Rb2LaInO4 [P2/m], same cell size and shape as Rb2LaYO4 | HSE06 | electron band mass 0.33 m_0
C7H4NiO2S7 [C2/c], under an applied pressure of 2 GPa | r2SCAN | electron band mass 3.01 m_0
CaNiBr6 [R-3] | PBEsol | electron band mass 2.10 m_0
ordered W0.25Mo0.75Se2 [P-6m2], (0001) biaxial strain, ε = -2% | HSE06+D3 | electron band mass 0.45 m_0
Ag4SiGeS6 [P1] | HSE06 | electron band mass 0.23 m_0
Cs3LuF6 [Fm-3m] | SCAN+rVV10 | electron band mass 0.46 m_0
wurtzite CdTe, strained +1.2% in shear between [11-20] and [1-100] | r2SCAN | electron band mass 0.09 m_0; vs lab value: unstrained CdTe (phase not stated): electron mass = 0.096 m_e (at Γ)
Cs2Rb2KCuAs2 [R-3m] | PBEsol | electron band mass 0.19 m_0
In3GaTeSe2S [P1] | r²SCAN+D3(BJ) | electron band mass 0.18 m_0
C7H5Br2NO2 [P-1] | rVV10 (remark: doubtful) | electron band mass 5.51 m_0
BeCdGeO4 [I-4] | HSE06 | electron band mass 0.35 m_0
kyanite (Al2SiO5) [P-1], (001) biaxial strain, ε = +2% | r2SCAN (remark: doubtful: a label or description may not fit the structure that was computed) | electron band mass 0.41 m_0
Sc2AlN3 [Cm] | r2SCAN | electron band mass 0.59 m_0
CdScSbS [R3m] | PBEsol (remark: doubtful: the gap is so narrow that the bands may be inverted) | electron band mass 0.21 m_0
Lu4AlSiNO8 [P2_1/c] | AK13 (remark: doubtful) | electron band mass 2.64 m_0
CS2 [Pbcn], at 1 GPa | HISS | electron band mass 1.11 m_0
C15H7Cl2N4O2 [P2_1/c], under an applied pressure of 2 GPa | OFR2 | electron band mass 0.75 m_0
HfSn3O8 [P2] | PBEsol | electron band mass 0.27 m_0
GdAgOSe [P4/nmm] | PBEsol+U+SOC | electron band mass 0.18 m_0
pyrite-type PtN2, (001) biaxial strain, ε = -1.6% | LDA | electron band mass 0.55 m_0
C22H12Se4 [P-1] | LDA | electron band mass 1.94 m_0
RbScTe2 [P63/mmc] | LDA | electron band mass 0.54 m_0
MgZn5S6 [C222] | HSE06 | electron band mass 0.21 m_0
C4Cl6 [C2/m], under an applied pressure of 3 GPa | LDA (remark: doubtful) | electron band mass 1.17 m_0